RbLiCd3O4 (space group Cm)
functional: r2SCAN
mean electron effective mass: 0.26 electron masses

full-Heusler HfPd$_2$Sn
functional: optB86b-vdW
volume: 17.6 Å³ per atom

Fr$_4$BiAsP$_4$ (space group Fmm2, #42)
functional: HSE06
mean distance from Bi to its 2 nearest neighbours: 2.580 Å

Li$_2$SnGeSe$_2$S$_2$ (space group Fmm2, #42)
functional: EV93
mean electron effective mass: 0.72 electron masses

TiCu$_2$Si (space group P4/mmm, #123)
functional: HSE06
remark: doubtful: it relaxed to a cell whose proportions differ from the given one's by over 8%
formation energy: -0.29 eV per atom

AgSeO3 (space group P21/m), +4.5% biaxial strain in the (001) plane
functional: HISS
volume: 13.3 Å³ per atom

BaSrMo$_2$O$_8$ (space group Pm, #6)
functional: HSE06
lattice constant a: 4.590 Å
lattice constant b: 5.856 Å
lattice constant c: 7.500 Å
density: 4.501 g/cm³
mean distance to the nearest neighbour: 1.879 Å
β of the conventional cell: 94.42 °

Co$_3$SiAl$_2$ (space group P4/mmm, #123)
functional: PET-OMat-S (machine-learned potential)
elastic constant C44: 125.2 GPa
Poisson's ratio (Hill average): 0.308
longitudinal speed of sound in a polycrystal: 6.800 km/s
transverse speed of sound in a polycrystal: 3.580 km/s
elastic Debye temperature: 530.9 K

BaAg$_2$S$_2$ (space group I4/mmm, #139)
functional: r2SCAN-L
calculated band gap: 1.20 eV

MgZn4SeS2Te2 (space group Cm)
functional: SevenNet-0 (machine-learned potential)
transverse speed of sound in a polycrystal: 1.912 km/s
elastic Debye temperature: 218.8 K

CoGeSTe (space group Cm), on the lattice of SnGeSTe
functional: PBEsol
remark: without LO-TO splitting
highest zone-center phonon frequency: 286 cm⁻¹

TaNbCu3Al3 (space group P4mm), +3% biaxial strain in the (001) plane
functional: HSEsol
calculated band gap: 0.00 eV

LiNbO2 (space group R3m)
functional: DD-RSH-CAM
calculated band gap: 2.66 eV

NbSnSe$_2$ (space group P-6m2, #187)
functional: HSE06
density of states within about 0.4 eV of the Fermi level: 0.360 states/eV per atom
highest zone-centre vibration of the computed cell: 336.2 cm⁻¹

Sn2Ge3SeTe4 (space group R3m), -2.4% biaxial strain in the (11-20) plane
functional: rev-vdW-DF2
volume: 28.7 Å³ per atom

Ba2CdB2O6 (space group C2/m), +3% uniaxial strain along [010], other dimensions held
functional: r2SCAN
energy relative to the unstrained cell: 7.711 meV/atom
uniaxial stress, positive in tension: 5.827 GPa